First-principles data

When a (110)-oriented V2Cr2GaSe8 surface (space group Imm2) (10.1 Å thick) is calculated with PBEsol+DMFT, the largest local d moment surviving at long times in the paramagnet is 3.202 μ_B and the max. instantaneous d moment is 3.450 μ_B.
When the As_Co defect in Heusler MnCo2Ge (12.5% As doping) is calculated with PBEsol+DMFT, the largest local d moment surviving at long times in the paramagnet is 3.396 μ_B and the max. instantaneous d moment is 3.575 μ_B.
We ran PBEsol+DMFT on the Al_Ga defect (next to 4 Co and 4 Fe) in FeCo3Ga4 (space group P4/mmm) (25% Al doping) (remark: doubtful: the result may owe much to the strain of another method's geometry) and found that its largest local d moment surviving at long times in the paramagnet is 0.660 μ_B and its max. instantaneous d moment is 1.796 μ_B.
We ran PBEsol+DMFT on a (100)-oriented TaFeSi surface (space group Pnma) (9.2 Å thick) (remark: doubtful: the result may owe much to the strain of another method's geometry) and found that its largest local d moment surviving at long times in the paramagnet is 1.048 μ_B, its max. instantaneous d moment is 1.991 μ_B and its m*/m_band is 1.642.
When the Vac_As[0] defect in Cr3As (space group Pm-3n) (32-atom host supercell) is calculated with PBEsol+DMFT, the largest local d moment surviving at long times in the paramagnet is 0.236 μ_B and the max. instantaneous d moment is 1.978 μ_B.
When La substituting for Ti in 1T-TiS2 (space group P-3m1) (1 in 9) is calculated with PBEsol+DMFT, the largest local d moment surviving at long times in the paramagnet is 0.043 μ_B and the max. instantaneous d moment is 1.446 μ_B.
We ran PBEsol+DMFT on TaCrB4 (space group P6/mmm) and found that its largest local d moment surviving at long times in the paramagnet is 0.998 μ_B and its max. instantaneous d moment is 2.128 μ_B.
When the Vac_Si[0] defect in MnFeSi2 (space group P4/mmm) (32-atom host supercell) is calculated with PBEsol+DMFT, the largest local d moment surviving at long times in the paramagnet is 1.262 μ_B and the max. instantaneous d moment is 2.174 μ_B.
When a (10-10)-oriented Ag2CrO2 surface (space group P-3m1) (7.6 Å thick) is calculated with PBEsol+DMFT, the largest local d moment surviving at long times in the paramagnet is 2.899 μ_B and the max. instantaneous d moment is 3.049 μ_B.
We ran PBEsol+DMFT on Fe7Pt6Pd (space group P4/mmm) and found that its largest local d moment surviving at long times in the paramagnet is 2.677 μ_B and its max. instantaneous d moment is 2.871 μ_B.
When the Co_Al defect (12-fold site) in φ-Mn3Al10 (1/20 substitution) is calculated with PBEsol+DMFT, the largest local d moment surviving at long times in the paramagnet is 0.697 μ_B and the max. instantaneous d moment is 2.052 μ_B.
We ran PBEsol+DMFT on Cu substituting for Ir in Zr2IrCo3 (space group R-3m) (1 in 4) and found that its largest local d moment surviving at long times in the paramagnet is 0.385 μ_B and its max. instantaneous d moment is 1.516 μ_B.
We ran PBEsol+DMFT on MnCr2S4 (space group P-1) and found that its largest local d moment surviving at long times in the paramagnet is 4.476 μ_B and its max. instantaneous d moment is 4.540 μ_B.
We ran PBEsol+DMFT on the Vac_Mn[0] defect (next to 2 Al, 6 Ga and 4 Mn) in Mn3Ga2Al (space group Cmmm) (36-atom host supercell) and found that its largest local d moment surviving at long times in the paramagnet is 2.970 μ_B and its max. instantaneous d moment is 3.254 μ_B.
We ran PBEsol+DMFT on a (001)-oriented CrAl2 surface (space group I41/amd) (17.3 Å thick) and found that its largest local d moment surviving at long times in the paramagnet is 3.686 μ_B and its max. instantaneous d moment is 3.873 μ_B.
We ran PBEsol+DMFT on Co5Te6 (space group R-3) and found that its largest local d moment surviving at long times in the paramagnet is 0.299 μ_B, its max. instantaneous d moment is 1.390 μ_B and its m*/m_band is 1.447.
When NiO (space group Fm-3m) is calculated with PBEsol+DMFT (remark: not the ground state), the largest local d moment surviving at long times in the paramagnet is 1.888 μ_B and the max. instantaneous d moment is 1.916 μ_B.
When a (010)-oriented Rh2AgZn3 surface (space group Cmmm) (6.3 Å thick) is calculated with PBEsol+DMFT, the largest local d moment surviving at long times in the paramagnet is 0.034 μ_B, the max. instantaneous d moment is 1.038 μ_B and the m*/m_band is 1.097.
We ran PBEsol+DMFT on a (010)-oriented Pd2Ni3GeSi3 surface (space group Amm2) (10.7 Å thick) and found that its largest local d moment surviving at long times in the paramagnet is 0.041 μ_B, its max. instantaneous d moment is 0.974 μ_B and its m*/m_band is 1.102.
When NiSe (space group P-3m1) is calculated with PBEsol+DMFT, the largest local d moment surviving at long times in the paramagnet is 0.109 μ_B, the max. instantaneous d moment is 1.074 μ_B and the m*/m_band is 1.341.
When CrRu2 (space group P63/mmc) is calculated with PBEsol+DMFT, the largest local d moment surviving at long times in the paramagnet is 0.271 μ_B, the max. instantaneous d moment is 2.014 μ_B and the m*/m_band is 1.263.
We ran PBEsol+DMFT on Co3Zn (space group P4/mmm) and found that its largest local d moment surviving at long times in the paramagnet is 0.749 μ_B and its max. instantaneous d moment is 1.601 μ_B.
We ran PBEsol+DMFT on Zr3TiMoC5 (space group Cm) and found that its largest local d moment surviving at long times in the paramagnet is 0.129 μ_B and its max. instantaneous d moment is 1.742 μ_B.
When Sc3NiGa3Ge2 (space group P31m) is calculated with PBEsol+DMFT, the largest local d moment surviving at long times in the paramagnet is 0.081 μ_B and the max. instantaneous d moment is 1.001 μ_B.